{"compound": "initially bare anatase TiO2(001), after adsorbing 10.9 HCl per nm²", "system": "1.28 nm² cell", "method": "r²SCAN+rVV10", "remark": "a rebuilt layer, which a real surface needn't reach; from a provisional projection; the starting surface has a lower form", "mean ICOHP of the intact O–Ti back bonds before modification, for surface O bonded to 1 H of the added atoms [eV]": -4.83, "final-state average ICOHP of the unbroken back bonds to Ti of surface O atoms having 1 added H neighbours [eV]": -3.68}